DFT results

Sn2NiAuBa, (100) surface slab, ≈9-Å-thick layer with the outermost Sn substituted by In, indices in the ordered crystal's lattice basis
functional: hybrid DFT (HSE06)
average DOS within approximately ±0.2 eV of the Fermi level: 0.458 states/eV per atom

NiAgSe3 [C2/m], (010) surface, 17.3 Å film
functional: DFT (r2SCAN)
average DOS within approximately ±0.2 eV of the Fermi level: 0.578 states/eV per atom

SrAu2Ga [P63/mmc], (11-20) surface, 11.3 Å film
functional: MS-PBEl
remark: doubtful
average DOS within approximately ±0.2 eV of the Fermi level: 0.577 states/eV per atom

AlAg2La8 [C2/m, #12], (1 1 0) facet, slab thickness = 9.8 Å
functional: r2SCAN+SOC
average DOS within approximately ±0.2 eV of the Fermi level: 1.235 states/eV per atom

Ni3Cu [P4/mmm], (110) surface, 5.2 Å film
functional: DFT-PBEsol
average DOS within approximately ±0.2 eV of the Fermi level: 1.603 states/eV per atom
spin polarization near the Fermi level: -76.63 %
max. atomic spin moment m_s: 0.781 μB

Hf2O [Pnnm], (010) surface, 8.5 Å film
functional: TM
average DOS within approximately ±0.2 eV of the Fermi level: 0.963 states/eV per atom

AgEuSeF [P4/nmm, #129]
functional: DFT-PBEsol
average DOS within approximately ±0.2 eV of the Fermi level: 2.548 states/eV per atom
spin polarization near the Fermi level: 98.74 %
max. atomic spin moment m_s: 6.711 μB

Cu2ScSi [Cmcm, #63], (0 0 1) facet, slab thickness = 12.6 Å
functional: WC
average DOS within approximately ±0.2 eV of the Fermi level: 0.322 states/eV per atom

Al3ZnTi2 [P6_3/mmc, #194], (10-10) facet, slab thickness = 4.4 Å
functional: hybrid DFT (HSE06)
average DOS within approximately ±0.2 eV of the Fermi level: 0.431 states/eV per atom

Ag2Ba4N, (010) surface slab, film thickness ~12 Å, plane indexed on the ordered lattice
functional: GAM
average DOS within approximately ±0.2 eV of the Fermi level: 0.909 states/eV per atom

La4CaN4 [I4/m, #87], (1 0 1) facet, slab thickness = 8.9 Å
functional: DFT (r2SCAN)
average DOS within approximately ±0.2 eV of the Fermi level: 0.622 states/eV per atom

NiW2B2 [Immm, #71], (0 1 0) facet, slab thickness = 4.5 Å
functional: DFT (r2SCAN)
remark: doubtful
average DOS within approximately ±0.2 eV of the Fermi level: 0.163 states/eV per atom

BaCa2Mg [P4/mmm]
functional: MS-PBEl
average DOS within approximately ±0.2 eV of the Fermi level: 1.225 states/eV per atom
Fermi-surface average of v_F: 2.773 10⁵ m/s

ZnCoRhTi [F-43m, #216], (1 1 0) facet, slab thickness = 6.2 Å
functional: r2SCAN+rVV10
average DOS within approximately ±0.2 eV of the Fermi level: 0.666 states/eV per atom

Nb4ZnSi [P4/mcc], (101) surface, 3.9 Å film
functional: HSE12
average DOS within approximately ±0.2 eV of the Fermi level: 0.387 states/eV per atom

Rh3MnZr4 [P4/mmm, #123], (1 1 0) facet, slab thickness = 11.4 Å
functional: DFT (r2SCAN)
remark: doubtful
average DOS within approximately ±0.2 eV of the Fermi level: 0.697 states/eV per atom

In2Ba3Ge2 [Immm, #71]
functional: WC
average DOS within approximately ±0.2 eV of the Fermi level: 0.389 states/eV per atom

AgMgSr, (100) surface slab, ≈8-Å-thick layer with the outermost Ag substituted by Au, indices in the ordered crystal's lattice basis
functional: DFT (LDA)
average DOS within approximately ±0.2 eV of the Fermi level: 0.529 states/eV per atom

Ag3Pt, (010) surface slab, t_film ≈ 8 Å, surface ∥ parent {110}_cubic, outermost Ag → Cu
functional: HISS
average DOS within approximately ±0.2 eV of the Fermi level: 0.283 states/eV per atom

GaAuHf4N2 [P-6m2, #187], (11-20) facet, slab thickness = 6.4 Å
functional: DFT-PBEsol
average DOS within approximately ±0.2 eV of the Fermi level: 0.587 states/eV per atom

FeNb2 [I4/mmm, #139], (1 0 0) facet, slab thickness = 7.8 Å
functional: DFT-PBEsol
average DOS within approximately ±0.2 eV of the Fermi level: 1.155 states/eV per atom
spin polarization near the Fermi level: -13.53 %
max. atomic spin moment m_s: 1.836 μB

Al5ZnSc6 [Cmmm, #65], (0 1 0) facet, slab thickness = 14.2 Å
functional: DFT (LDA)
average DOS within approximately ±0.2 eV of the Fermi level: 0.585 states/eV per atom

La2Pd6Al [P-3m1]
functional: rMS-RPBEl
average DOS within approximately ±0.2 eV of the Fermi level: 0.267 states/eV per atom

Mo2WNb3 [Cmmm, #65], (1 0 0) facet, slab thickness = 9.0 Å
functional: hybrid DFT (HSE06)
average DOS within approximately ±0.2 eV of the Fermi level: 0.685 states/eV per atom

PdPtCo3 [R3m, #160], (11-20) facet, slab thickness = 9.2 Å
functional: DFT (r2SCAN)
average DOS within approximately ±0.2 eV of the Fermi level: 0.825 states/eV per atom
spin polarization near the Fermi level: -50.82 %
max. atomic spin moment m_s: 2.203 μB

Sr2In3Bi2 [C2/m], (100) surface, 11.2 Å film
functional: DFT (LDA)
average DOS within approximately ±0.2 eV of the Fermi level: 0.470 states/eV per atom

Ni2Mn [I4_1/amd, #141], (0 0 1) facet, slab thickness = 10.8 Å
functional: r2SCAN+rVV10
average DOS within approximately ±0.2 eV of the Fermi level: 0.659 states/eV per atom
max. atomic spin moment m_s: 4.022 μB

Sc3P2 [Pnma], (010) surface, 3.7 Å film
functional: WC
average DOS within approximately ±0.2 eV of the Fermi level: 1.710 states/eV per atom

Al2Ga4Ca3 [C2/m, #12], (0 1 0) facet, slab thickness = 6.6 Å
functional: DFT (r2SCAN)
average DOS within approximately ±0.2 eV of the Fermi level: 0.488 states/eV per atom

Fe3As [P6_3/mmc, #194], (10-10) facet, slab thickness = 8.7 Å
functional: DFT-PBEsol
average DOS within approximately ±0.2 eV of the Fermi level: 0.751 states/eV per atom
spin polarization near the Fermi level: -3.05 %
max. atomic spin moment m_s: 2.510 μB

TaZr2SiC4 [P3m1, #156]
functional: DFT (r2SCAN)
average DOS within approximately ±0.2 eV of the Fermi level: 0.381 states/eV per atom

AgAu3Sc2, (110) surface slab, ≈12 Å thick, Ag → Cu substitution at the outermost Ag sites
functional: hybrid DFT (HSE06)
average DOS within approximately ±0.2 eV of the Fermi level: 0.449 states/eV per atom